Computed values

PBEsol predicts that the band of the bend of OH bonded to Si (the highest in wavenumber of 3 such; one mode per cell) at the reacting site before the step O-H* + (O)2Hf(C5H5)(NMe2)* → (O)3Hf(C5H5)* + HNMe2 (earlier: HfCp(NMe2)3 binds at O-H and loses NMe2 as HNMe2, then the grafted group loses NMe2 as HNMe2 to another O-H) on amorphous SiO2 with 4.1 OH per nm² (1.5 nm² cell) (remark: not checked against measurements; one small patch, and a learned potential made the glass) has an integrated IR absorption intensity per cell, polarised along the surface normal of 23 km/mol. PBEsol gives the band of the bend of NH bonded to three Hf (the higher in wavenumber of 2 such; one mode per cell) at the reacting site after the step N-H* + HfCl4 → N-HfCl3* + HCl on aminated m-HfO₂(001) carrying 3.8 μ2-NH₂ and 3.8 μ2-OH per nm² (A_cell = 1.1 nm²) (remark: not checked against measurements; the product may have lower forms; rough, from few k-points) a total in-plane IR intensity per cell (both components added) of 150 km/mol. PBEsol predicts that the band of the B-B stretch of BH2 bonded to B (mixed with the skeletal bend at Si bonded to B and three Si; one mode per cell) at the reacting site after the step Si-H* + B2H6 → Si-B2H5* + H2 on Si(100)-(2×1), with one H on each dimer atom (1.2 nm² cell) (remark: not checked against measurements; the product may have lower forms) has an integrated IR absorption intensity per cell, polarised along the surface normal of 0.4 km/mol. PBEsol gives the band of the Si-O stretch of O bonded to Ga and Si (mixed with the Ga-O stretch of O bonded to Ga and Si; one mode per cell) at the reacting site after the step O-H* + SiMe3(NMe2) → O-SiMe3* + HNMe2 on amorphous InGaZnO₄ surface with 6.9 OH groups per nm² (A_cell = 1.2 nm²) (remark: not checked against measurements; one small patch, and a learned potential made the glass; the product may have lower forms; rough, from few k-points) a total in-plane IR intensity per cell (both components added) of 550 km/mol. PBEsol gives the band of the antisymmetric Si-C stretch of CH3 bonded to Si (mixed with the rock of CH3 bonded to Si; one mode per cell) at the reacting site after the step O-H* + SiMe3(NMe2) → O-SiMe3* + HNMe2 on β-Si₃N₄(0001) (OH: 6.0 nm⁻², NH: 6.0 nm⁻²) (A_cell = 1.5 nm²) (remark: not checked against measurements; the product may have lower forms) an integrated IR absorption intensity per cell, polarised along the surface normal of 0.1 km/mol. PBEsol predicts that the band of the Pt-C stretch of CH3 bonded to Pt (mixed with the Pt-C stretch of CH3 bonded to two Mo and Pt; one mode per cell) at the reacting site after the step Pt(MeCp)Me3 → Pt(MeCp)Me2* + Me* on bare Mo(110) (1.1 nm² cell) (remark: not checked against measurements; other bonds also changed, which the equation doesn't show; the product may have lower forms) has an integrated IR absorption intensity per cell, polarised along the surface normal of 2.0 km/mol. rev-vdW-DF2 predicts that the band of the symmetric C-H stretch of CH3 bonded to three Ru (one mode per cell) at the reacting site after the step SiMe3* → SiMe2* + Me* (earlier: SiMe3(NMe2) dissociates at its bond to NMe2) on bare (0001)-oriented Ru (A_cell = 1.0 nm²) (remark: not checked against measurements; the product may have lower forms) has an integrated IR absorption intensity per cell, polarised along the surface normal of 0.2 km/mol. PBEsol gives the band of the Ge-H stretch of GeH bonded to three Ge (4 modes per cell) at the reacting site after the step S-H* + HfCl4 → S-HfCl3* + HCl on Ge(100)-(2×1), with one SH and one H on each dimer, and every SH on the same side of the row (1.3 nm² cell) (remark: not checked against measurements; the product may have lower forms) an integrated IR absorption intensity per cell, polarised along the surface normal of 17 km/mol. rev-vdW-DF2 gives the band of the symmetric Ir-O stretch of O bonded to three Ir (one mode per cell) at the reacting site after the step MoO2Cl2 → MoOCl2* + O* on bare (111)-oriented Ir (A_cell = 1.0 nm²) (remark: not checked against measurements; the product may have lower forms) an integrated IR absorption intensity per cell, polarised along the surface normal of 1.6 km/mol. rev-vdW-DF2 predicts that the band of the C-C stretch of CH3 bonded to C (mixed with the wag of CH2 bonded to C and Ru; rock of CH2 bonded to C and Ru; the higher in wavenumber of 2 such; one mode per cell) at the reacting site after the step Ru(dmbd)(CO)3 → Ru(dmbd)(CO)2* + CO* (dmbd = 2,3-dimethylbutadiene) on bare W(110) (1.1 nm² cell) (remark: not checked against measurements; the product may have lower forms) has an integrated IR absorption intensity per cell, polarised along the surface normal of 0.0 km/mol. rev-vdW-DF2 predicts that the band of the O-H stretch of weakly hydrogen-bonded OH bonded to three Zn (one mode per cell) at the reacting site after the step O-H* + MoO2Cl2 → O-MoO2Cl* + HCl on ZnO(0001) (wurtzite, hydroxylated, bridging OH 5.6/nm²) (A_cell = 1.1 nm²) (remark: not checked against measurements; the slab has an unscreened polarization field; the product may have lower forms) has an integrated IR absorption intensity per cell, polarised along the surface normal of 9.3 km/mol. PBEsol predicts that the band of the antisymmetric deformation of CH3 bonded to C (2 modes per cell) at the reacting site after the step O-H* + Ru(EtCp)2 → O-Ru(EtCp)* + EtCpH on hydroxylated α-Al₂O₃(0001) (15.3 bridging OH/nm²) (A_cell = 1.4 nm²) (remark: not checked against measurements; the product may have lower forms) has an integrated IR absorption intensity per cell, polarised along the surface normal of 9.4 km/mol.